| Crystal | Case | Method | Remark | H binding energy relative to interstitial H 4.5 Å into a-Al₂O₃, positive if bound, E_F at the CBM of a-InGaZn₄O₇ [eV] |
|---|---|---|---|---|
| missing O atom with H added, near the boundary of amorphous Al₂O₃ on amorphous InGaZn₄O₇ | 0.1 Å from interface 1 on the amorphous Al₂O₃ side | HSE | one site in one model; a nearby site is lower; a lower state of another sort isn't counted; a lower structure may be missing; not checked against measurements | -0.20 |